crystal, symmetry, functional, result
Fe13Ge2, P-1, r2SCAN+rVV10, mean atomic volume 11.8 Å^3/atom
Al4La3Si6, "P-3m1, no. 164", r2SCAN with the coupling to phonons, Sommerfeld constant from r2SCAN with any spin-orbit coupling correction included 14.24 mJ/(mol K²)